We ran r²SCAN on an O atom (bonded to 3 Ga; 3.18 Å from the defect) at an O vacancy (charge +2; the missing O was bonded to 3 Ga; nearest metals Ga at 2.1 Å, Ga at 2.5 Å, Ga at 2.8 Å, Ga at 3.1 Å and Ga at 3.2 Å) in a-In-Ga-O (cation ratio In:Ga = 1:5) (remark: not checked against measurements; a learned potential made the glass; without the cell's charged background, about 0.2 eV higher per unit of positive charge; with the core hole its sign may differ) and found that its initial-state O 1s binding-energy shift (relative to its element's mean in the defect-free film) is 0.62 eV and its initial-state O 1s binding-energy shift (relative to the same atom without the defect) is -0.04 eV. We ran r²SCAN on an O atom (bonded to 1 In, 1 Ga and 2 Zn; 2.95 Å from the defect) at an O vacancy holding two H (charge +2; as one H on metal and a hydroxyl; the missing O was bonded to 1 Ga and 3 Zn; nearest metals Ga at 1.6 Å, Zn at 2.1 Å, Zn at 2.1 Å, Zn at 2.6 Å and In at 3.4 Å) in amorphous InGaZnO_x (In/Ga/Zn molar ratio 1/3/6) (remark: not checked against measurements; a learned potential made the glass; without the cell's charged background, about 0.2 eV higher per unit of positive charge; with the core hole its sign may differ) and found that its initial-state O 1s binding-energy shift (relative to its element's mean in the defect-free film) is -0.11 eV and its initial-state O 1s binding-energy shift (relative to the same atom without the defect) is -0.10 eV. We ran r²SCAN on an O atom (bonded to 1 In, 2 Ga and 1 Zn; 2.93 Å from the defect) at interstitial H (charge +1; as a hydroxyl; nearest metals Ga at 2.4 Å, Zn at 2.5 Å, Ga at 3.2 Å, Ga at 3.3 Å and In at 3.4 Å) in a-InGaZnO4 (cooling rate 270 K/ps) (remark: not checked against measurements; a learned potential made the glass; without the cell's charged background, about 0.2 eV higher per unit of positive charge; with the core hole its sign may differ) and found that its initial-state O 1s binding-energy shift (relative to its element's mean in the defect-free film) is 0.79 eV and its initial-state O 1s binding-energy shift (relative to the same atom without the defect) is 0.07 eV. When an O atom (bonded to 4 In; to 3 In without the defect; 3.93 Å from the defect) at an O vacancy (charge +2; the missing O was bonded to 3 In; nearest metals In at 2.3 Å, In at 2.4 Å, In at 2.8 Å, In at 3.6 Å and In at 3.6 Å) in amorphous InGaZnO_x (In/Ga/Zn molar ratio 4/1/1) is calculated with r²SCAN (remark: not checked against measurements; a learned potential made the glass; includes a lasting rearrangement of the glass; without the cell's charged background, about 0.2 eV higher per unit of positive charge; with the core hole its sign may differ), the initial-state O 1s binding-energy shift (relative to its element's mean in the defect-free film) is 0.05 eV and the initial-state O 1s binding-energy shift (relative to the same atom without the defect) is 0.31 eV. We ran r²SCAN on an O atom (bonded to 2 In and 1 Zn; 3.51 Å from the defect) at an O vacancy (charge 0; the missing O was bonded to 3 In; nearest metals In at 1.9 Å, In at 2.0 Å, In at 2.6 Å, Ga at 2.7 Å and Ga at 3.2 Å) in amorphous InGaZnO_x (In/Ga/Zn molar ratio 2/1/3) (remark: not checked against measurements; a learned potential made the glass; with the core hole its sign may differ) and found that its initial-state O 1s binding-energy shift (relative to its element's mean in the defect-free film) is -0.20 eV and its initial-state O 1s binding-energy shift (relative to the same atom without the defect) is 0.14 eV. We ran r²SCAN on an O atom (bonded to 1 In and 2 Zn; 3.65 Å from the defect) at an O vacancy with one H 3.8 Å away (charge -1; as H on metal; the missing O was bonded to 3 In and 1 Zn; the metals nearest to the vacant site are Zn at 1.8 Å, In at 1.8 Å, In at 2.2 Å, Zn at 2.9 Å and In at 3.2 Å) in a-In-Zn-O (cation ratio In:Zn = 2:1) (remark: not checked against measurements; a learned potential made the glass; it may ionize in a larger cell; metals trap two of the electrons, and in HSE06 such forms are almost never as stable as charge +1; without the cell's charged background, about 0.2 eV higher per unit of positive charge; with the core hole its sign may differ) and found that its initial-state O 1s binding-energy shift (relative to its element's mean in the defect-free film) is -0.86 eV and its initial-state O 1s binding-energy shift (relative to the same atom without the defect) is -0.29 eV. When an O atom (bonded to 1 In and 3 Zn; 2.84 Å from the defect) at interstitial H (charge -1; as a hydroxyl; nearest metals Zn at 2.3 Å, Zn at 2.3 Å, Zn at 2.6 Å, In at 2.6 Å and In at 2.6 Å) in a-In-Zn-O (cation ratio In:Zn = 1:5) is calculated with r²SCAN (remark: not checked against measurements; a learned potential made the glass; metals trap two of the electrons, and in HSE06 such forms are almost never as stable as charge +1; without the cell's charged background, about 0.2 eV higher per unit of positive charge; with the core hole its sign may differ), the initial-state O 1s binding-energy shift (relative to its element's mean in the defect-free film) is 0.29 eV and the initial-state O 1s binding-energy shift (relative to the same atom without the defect) is 0.28 eV. When an O atom (bonded to 1 In and 2 Ga; 3.95 Å from the defect) at interstitial H (charge +1; as a hydroxyl; nearest metals In at 2.5 Å, Ga at 2.5 Å, Ga at 2.7 Å, Ga at 3.1 Å and Ga at 3.1 Å) in a-In-Ga-O (cation ratio In:Ga = 1:1) is calculated with r²SCAN (remark: not checked against measurements; a learned potential made the glass; includes a lasting rearrangement of the glass; without the cell's charged background, about 0.2 eV higher per unit of positive charge; with the core hole its sign may differ), the initial-state O 1s binding-energy shift (relative to its element's mean in the defect-free film) is 0.52 eV and the initial-state O 1s binding-energy shift (relative to the same atom without the defect) is 0.07 eV. We ran r²SCAN on an O atom (bonded to 1 In and 2 Ga; 3.00 Å from the defect) at interstitial H (charge -1; as H on metal; nearest metals Ga at 1.7 Å, In at 2.1 Å, Ga at 2.5 Å, Ga at 3.1 Å and Ga at 3.4 Å) in a-In-Ga-O (cation ratio In:Ga = 1:2) (remark: not checked against measurements; a learned potential made the glass; usually not the lowest form at this charge; without the cell's charged background, about 0.2 eV higher per unit of positive charge; with the core hole its sign may differ) and found that its initial-state O 1s binding-energy shift (relative to its element's mean in the defect-free film) is -0.36 eV and its initial-state O 1s binding-energy shift (relative to the same atom without the defect) is -0.13 eV. We ran r²SCAN on an O atom (bonded to 3 In and 1 Zn; 2.53 Å from the defect) at interstitial H (charge -1; as H on metal; nearest metals In at 1.9 Å, In at 2.0 Å, Zn at 2.5 Å, In at 3.0 Å and In at 3.6 Å) in amorphous InGaZnO_x (In/Ga/Zn molar ratio 10/1/1) (remark: not checked against measurements; a learned potential made the glass; usually not the lowest form at this charge; without the cell's charged background, about 0.2 eV higher per unit of positive charge; with the core hole its sign may differ) and found that its initial-state O 1s binding-energy shift (relative to its element's mean in the defect-free film) is -0.09 eV and its initial-state O 1s binding-energy shift (relative to the same atom without the defect) is -0.32 eV. When an O atom (bonded to 2 In and 1 Zn; 3.13 Å from the defect) at an O vacancy (charge 0; the missing O was bonded to 2 In and 2 Ga; nearest metals In at 1.9 Å, Ga at 2.1 Å, Ga at 2.2 Å, In at 2.4 Å and Zn at 2.9 Å) in amorphous InGaZnO_x (In/Ga/Zn molar ratio 2/1/2) is calculated with r²SCAN (remark: not checked against measurements; a learned potential made the glass; it may ionize in a larger cell; with the core hole its sign may differ), the initial-state O 1s binding-energy shift (relative to its element's mean in the defect-free film) is -0.23 eV and the initial-state O 1s binding-energy shift (relative to the same atom without the defect) is -0.01 eV. When an O atom (bonded to 4 In; 1.98 Å from the defect) at interstitial H (charge +1; as a hydroxyl; nearest metals In at 2.7 Å, In at 2.7 Å, In at 2.8 Å, In at 2.9 Å and In at 3.0 Å) in amorphous In-Ga oxide (In:Ga = 3:1) is calculated with r²SCAN (remark: not checked against measurements; a learned potential made the glass; includes a lasting rearrangement of the glass; without the cell's charged background, about 0.2 eV higher per unit of positive charge; with the core hole its sign may differ), the initial-state O 1s binding-energy shift (relative to its element's mean in the defect-free film) is -0.16 eV and the initial-state O 1s binding-energy shift (relative to the same atom without the defect) is 0.06 eV.